DFT results

compound & symmetry & case & method & remark & substitution energy E$_{sub}$ [eV] \\
\hline
rhombohedral La$_{2}$GeI$_{2}$ & No. 166 & P replacing Ge, 1 in 7 & r2SCAN-L & doubtful: it includes the strain energy of another functional's geometry & -3.04 \\
fluorite-type PtAl$_{2}$ & - & Mn replacing Al, 1 in 16 & DFT-r2SCAN & - & 0.90 \\
Sr2PtNSb & P4/mmm & Sn substituting for Sb, 1 in 6 & PET-OMat-S (machine-learned potential) & - & 0.68 \\
triclinic Rb$_{2}$CuTaSe$_{4}$ & No. 2 & Zn replacing Cu, 1 in 4 & N12 & doubtful: it includes the strain energy of another functional's geometry & 1.05 \\
rhombohedral NaCd$_{4}$As$_{3}$ & No. 166 & Hg replacing Cd (3-fold site), 1 in 16 & DFT-PBEsol & - & 0.25 \\
orthorhombic Pt$_{8}$In$_{2}$P & No. 65 & Pb replacing In, 1 in 6 & r2SCAN+SOC & doubtful: it includes the strain energy of another functional's geometry & 1.55 \\
tetragonal AgCuHgGeSe$_{4}$ & No. 82 & Cd replacing Hg, 1 in 4 & DFT-HSE06 & doubtful: it includes the strain energy of another functional's geometry & -0.88 \\
rhombohedral Ga$_{7}$Te$_{10}$ & No. 155 & Co replacing Te (site 2 of 5), 1 in 20 & BEEF-vdW & doubtful: it includes the strain energy of another functional's geometry & 1.85 \\
rhombohedral Ti$_{6}$GaC & No. 148 & N replacing C, 1 in 4 & PET-OMat-S (machine-learned potential) & - & -2.11 \\
rhombohedral Hf$_{2}$ZrC$_{2}$ & No. 166 & Sc replacing Zr, 1 in 7 & rev-vdW-DF2 & doubtful: it includes the strain energy of another functional's geometry & 0.67 \\
orthorhombic SiO$_{2}$ & No. 72 & Be replacing Si (site 2 of 2), 1 in 12 & DFT-r2SCAN & - & 6.70 \\
LaScGa6 & P4/mmm & Zn substituting for Ga (next to 8 Ga, 2 La and 2 Sc), 1 in 24 & DFT-r2SCAN & - & 0.21 \\
triclinic Sn$_{3}$AsTe$_{2}$ & No. 2 & Se replacing Te, 1 in 12 & DFT (LDA) & doubtful: it includes the strain energy of another functional's geometry & -0.33 \\
orthorhombic ScPt$_{2}$ & No. 70 & Zn replacing Pt (next to 6 Pt and 6 Sc), 1 in 16 & DFT-r2SCAN & - & 0.94 \\
trigonal Hf$_{3}$ZrS$_{2}$Se$_{6}$ & No. 156 & Br replacing S (site 1 of 2), 1 in 8 & rVV10 & - & 0.40 \\
trigonal TaB$_{2}$ & No. 164 & Re replacing Ta, 1 in 18 & r2SCAN+SOC & - & 2.91 \\
trigonal NbMoS$_{2}$Se$_{2}$ & No. 156 & I replacing Se (next to 3 Nb), 1 in 8 & DFT (LDA) & doubtful: it includes the strain energy of another functional's geometry & -0.22 \\
TaWS2Se2 & P3m1 & Mo substituting for W, 1 in 4 & r2SCAN+D3(BJ) & - & -0.35 \\
orthorhombic FeSn$_{2}$ & No. 69 & Si replacing Sn (site 2 of 2), 1 in 24 & MACE-MPA-0 (machine-learned potential) & - & 0.27 \\
orthorhombic BaSr$_{2}$RhO$_{5}$ & No. 71 & Bi replacing Rh, 1 in 4 & MACE-MPA-0 (machine-learned potential) & - & -0.16 \\
spinel CdIn$_{2}$O$_{4}$ & No. 227 & Co replacing In, 1 in 8 & DFT-PBEsol & - & 2.05 \\
orthorhombic Sr$_{2}$AuGe$_{3}$ & No. 69 & Cd replacing Au, 1 in 4 & DFT-r2SCAN & - & 1.21 \\
In2Al3P5 & Cm & Zn substituting for Al (site 2 of 3), 1 in 9 & DFT-r2SCAN & - & 1.64 \\
orthorhombic La$_{2}$InBi$_{5}$ & No. 65 & Hg replacing In, 1 in 4 & DFT-HSE06 & - & 0.04 \\
tetragonal BaBr$_{2}$F$_{8}$ & No. 82 & Cl replacing F (site 2 of 4), 1 in 32 & DFT-HSE06 & - & 1.86 \\
CuInSiTe4 & I-4 & Se substituting for Te, 1 in 20 & DFT-r2SCAN & - & -0.42 \\
monoclinic SiP$_{2}$O$_{7}$ & No. 14 & Bi replacing Si, 1 in 4 & SevenNet-l3i5 (machine-learned potential) & - & 6.03 \\
VPd3Au12 & P4/mmm & Zn substituting for Pd (site 2 of 2), 1 in 6 & DFT-PBEsol & - & -0.18 \\
CdAl2Te4 & P-42m & Mg substituting for Al, 1 in 8 & DFT-r2SCAN & - & 0.03 \\
monoclinic Y$_{4}$InS$_{2}$ & No. 11 & Sn replacing In, 1 in 4 & DFT-PBEsol & - & -0.65 \\
orthorhombic Zr$_{3}$TiO$_{8}$ & No. 42 & Hf replacing Zr (4-fold site), 1 in 6 & LAK & doubtful: it includes the strain energy of another functional's geometry & -0.30 \\
hexagonal Rb$_{2}$NaAs & No. 194 & Te replacing As, 1 in 8 & r2SCAN+D3(BJ) & - & -1.08 \\